{"compound": "ordered Rh₅Si₀.₅Ge₂.₅", "space_group": "Pm", "method": "MACE-MPA-0 (machine-learned potential)", "cell volume per atom [Å³ per atom]": 14.3}